Simulation summary

| Formula | Symmetry | System | Functional | Remark | Vertical photoionization energy (electron release from charge -1) [eV] | Vertical emission energy if radiative (hole capture at charge -1) [eV] |
|---|---|---|---|---|---|---|
| rutile stannic oxide | P4₂/mnm | Rh replacing Sn (RhSn), total spin moment of 1 μB in the 0 charge state and 0 μB in the -1 charge state | DFT-r2SCAN | such energies were too low in their lab check | 0.74 | 1.03 |
| alpha-quartz silicon dioxide | P3₂21 | B replacing Si next to Cu at an interstitial site (B_Si–Cuᵢ), total spin moment of 0 μB in the 0 charge state and 1 μB in the -1 charge state | HISS | one charge is never the lowest (negative U); such values missed their lab check | 4.10 | 4.87 |